First-principles data

the aqueous reaction Si(CH3)2(OSiH3)(CH=CH2) + H3PO4 → Si(CH3)2(CH=CH2)(OP(O)(OH)2) + SiH3(OH), undissociated molecules at 1 mol/L in pure water, no explicit solvent
functional: r2SCAN-D4/SMD//B3LYP-D4
remark: checked against only a few measurements
Gibbs free energy change for the reaction at 25 °C: 2.4 kJ mol⁻¹

alpha-Al2O3 (space group R-3c), F incorporated on the O sublattice neighboring Zn incorporated on the Al sublattice (F_{O}–Zn_{Al}), charge -2, atom: Al with 1 F at 1.77 Å and 5 O at 1.89 to 2.05 Å, 1.8 Å from the defect
functional: r2SCAN ΔSCF
remark: such values missed their lab check, which had only other elements
change in aluminum 2p binding energy from its perfect-crystal value: -0.70 eV
initial-state contribution to the Al 2p core-level shift relative to the perfect crystal: -0.41 eV
final-state contribution to the Al 2p core-level shift relative to the perfect crystal: -0.29 eV

single Sc atom on freestanding 1T-TiS2 monolayer with two S vacancies at nearest sites on opposite faces, where it lands
functional: r2SCAN+rVV10
Bader partial charge of scandium: 1.52 e
Hirshfeld spin moment of Sc: 0.49 μ_B
N↑ − N↓: 3 μ_B
shortest Sc–S interatomic distance: 2.43 Å
shortest Sc–Ti interatomic distance: 2.98 Å

hexagonal La2O3 (space group P-3m1), N incorporated on the O sublattice (N_{O}), charge +4, at a 4-fold site of O, C1 but nearly Cs symmetry
functional: PBEsol at r2SCAN's lattice
⟨d(N–O)⟩ over 2 O neighbors of the defect N: 1.364 Å

first transition state, in aqueous solution, for Si-C bond cleavage in the low-k SiOCH model cluster Si(OH)3-CH3 by OH⁻, 6 further explicit waters, etchant at 1 mol/L, associative path; at this point: Si-O forms and H transfer
functional: B3LYP-D4/C-PCM
Si–C(leaving group) distance: 1.860 Å
imaginary frequency magnitude: 203 cm-1
silicon–oxygen separation along the forming bond: 2.363 Å
angle θ between the incipient bond and the bond to the leaving group (LG): 85 degrees

4H-SiC, As at an interstitial site (As_{i}), 4H polytype, charge +5
functional: DFT (PBEsol)
remark: from a small supercell, whose images affect the defect strongly
dNN(As–C): 1.91 Å
radial force constant of the shortest As–C pair: 13.2 eV/Å²
distance from As to each of its 2nd to 4th closest C neighbours: 1.92 Å
bond-stretching force constant between arsenic and each of its 2nd to 4th closest carbon atoms: 11.5 eV/Å²

amorphous oxide with a metal composition of In:Ga:Zn = 3:1:1, O atom (bonded to 2 In and 1 Zn at 1.82 to 2.07 Å), defect-free, quenched sample 6
functional: LAK on r2SCAN geometries
remark: such values missed their lab check; a learned potential made the glass
C_Q (e²qQ/h) of ¹⁷O: 3.70 MHz

otherwise bare Si(001)-2×1, band of the Si-Br stretch of Br bonded to Si (mixed with the motion of the slab's own bonds; one mode per cell) at the reacting site before the step Br* + H* → HBr(g) (at the two atoms of one dimer (Si-Br and Si-H)), 2.4 nm² cell
functional: r2SCAN+rVV10
harmonic frequency: 435 cm-1

ordered Ga0.25Al0.75P (space group P-43m), Ar at an interstitial site (Ar_{i}), an ordered alloy, with the pure elements as reservoirs
functional: rev-vdW-DF2 with HSE06 band edges
remark: a lower state may be missing; not checked against measurements
formation energy (EF = Eg/2): 5.13 eV
energetically most favorable charge state, Fermi level halfway between VBM and CBM: 0.00 e

monoclinic ZrO2, Cl incorporated on the O sublattice neighboring Si incorporated on the Zr sublattice (Cl_{O}–Si_{Zr}), charge -1, at a 3-fold site of O, C1 symmetry, local vibrational mode: the only one, mainly a stretch of O-Si
functional: HSE06 at r2SCAN's lattice
remark: its lab check passed, but had no case like this; may lie within the host's longitudinal optical band
harmonic vibrational frequency: 827 cm-1

Ru (space group Fm-3m), in uniaxial strain normal to (110), lateral lattice held
functional: r2SCAN meta-GGA
remark: run without spin, though a magnetic state lies lower at the highest stress
smallest Christoffel matrix eigenvalue ρv² over all directions at 3% tensile strain: 110.7 GPa

β-Si3N4(0001), bare and reconstructed, one impact of a neutral 5 eV Cl atom, incident along the normal, on a line that passes 1.78 Å from N 0.8 Å below the top and 0.46 Å from Si 1.9 Å below the top, slab at 0 K, at the moment of the greatest force on the projectile
functional: r2SCAN molecular dynamics
remark: the total energy wasn't well conserved; one trajectory, not a mean
kinetic energy E_kin of the bombarding particle: 0.86 eV

freestanding HfO2 membrane with (100) faces and 6 cation layers, derived from the polar oIII polymorph (Pca2_1), polar axis c, 1×2 cell, bare, doped with 1 La for Hf and 1 F for O per 51 Å² cell, dopants in the second cation layer
functional: PBEsol on r2SCAN+rVV10 geometries
remark: not checked against measurements
ΔE_sol for host + hexagonal La2O3 + HF → La-doped host + monoclinic HfO2 + H2O: -0.402 eV per La
change in vacuum-level offset upon doping (face nearer the dopants minus far face): -0.30 eV

gaseous AsHMe, name: hydrido(methyl)arsenic
functional: binary-encounter-Bethe (BEB) theory on Hartree-Fock orbitals with an ωB97M-V threshold
remark: this method missed its lab check
peak value of the total electron ionisation cross-section Q_ion: 7.59 Å²

SiH3 adsorbed on an IrSi(011) slab (axes b < a < c), Si-terminated and precovered with 15.3 Si per nm², 1.57 nm² cell
functional: r2SCAN+rVV10//rev-vdW-DF2
remark: the same calculation in rev-vdW-DF2 missed its lab check on clean surfaces; an adsorbed state may be short-lived; the layer is metastable
adsorption energy difference from the bare surface (positive if weaker): 0.59 eV

PtSe2-supported SnSSe layer (S-Sn-Se bottom to top) in AbC BcA registry, sites lettered from the bottom, anions in capitals, strained to a common lattice
functional: rev-vdW-DF2
remark: not checked against measurements
ΔV (top vacuum − bottom vacuum): 226.6 mV
interlayer shear mode of rigid layers: 17.2 cm-1
layer-breathing phonon frequency with the layers treated as rigid: 29.8 cm-1